Simulation summary

compound	system	method	remark	shortest lattice parameter of the pseudocubic cell [angstrom]	second-longest pseudocubic lattice parameter [angstrom]	largest pseudocubic lattice parameter [angstrom]
antipolar o-Hf$_{0.5}$Zr$_{0.5}$O$_{2}$ (Pbca) with Te substituted at 3.12% of the cation sites	stress-free, Zr$_{16}$Hf$_{15}$TeO$_{64}$ SQS supercell, one configuration	r²SCAN	not checked against measurements	5.037	5.091	5.258
P21/c ZrO$_{2}$ with 3.12% of the cations replaced by Ca, charge-balanced by O vacancies at 1.56% site concentration	polar-phase (001) in-plane lattice, ε$_{∥}$ = +3%, this phase in its lowest-energy epitaxial orientation, single quasirandom Zr$_{31}$CaO$_{63}$ supercell	r²SCAN	not checked against measurements	5.137	5.228	5.447
N-substituted t-phase Hf$_{0.5}$Zr$_{0.5}$O$_{2}$ (space group P42/nmc), 3.12% of anion sites N, 1.56% of O sites vacant for charge compensation	polar-phase (001) in-plane lattice, ε$_{∥}$ = 0%, this phase in its lowest-energy epitaxial orientation, single quasirandom Hf$_{16}$Zr$_{16}$O$_{61}$N$_{2}$ supercell	GGA-PBEsol	not checked against measurements; the tetragonal cell is distorted, and is tetragonal only on average	5.036	5.075	5.238
polar o-phase of HfO$_{2}$ (Pca2₁)	film constrained in plane to the (001) net of the polar phase, biaxially strained by 0%, in its own energetically favored orientation	r²SCAN+rVV10	not checked against measurements	5.019	5.043	5.231
P21/c monoclinic phase of ZrO$_{2}$ with Si dopants occupying 6.25% of cation sites	polar-phase (001) in-plane lattice, ε$_{∥}$ = -2%, this phase in its lowest-energy epitaxial orientation, single quasirandom Zr$_{30}$Si$_{2}$O$_{64}$ supercell	GGA-PBEsol	not checked against measurements; the monoclinic phase is strongly distorted	4.938	5.184	5.425
ZrO$_{2}$, tetragonal, S.G. P42/nmc	film constrained in plane to the (001) net of the polar phase, biaxially strained by +1%, in its own energetically favored orientation	r²SCAN+rVV10	not checked against measurements	5.057	5.111	5.323
antipolar Pbca phase of HfO$_{2}$ with Bi substituted on 6.25% of the cation sites and 1.56% of the O sites vacant for charge compensation	stress-free, Hf$_{30}$Bi$_{2}$O$_{63}$ SQS supercell, one configuration	LDA	not checked against measurements	4.964	5.036	5.205
P21/c HfO$_{2}$ with 6.25% of the cations replaced by Al, charge-balanced by O vacancies at 1.56% site concentration	polar-phase (001) in-plane lattice, ε$_{∥}$ = +3%, this phase in its lowest-energy epitaxial orientation, single quasirandom Hf$_{30}$Al$_{2}$O$_{63}$ supercell	GGA-PBEsol	not checked against measurements	5.066	5.148	5.375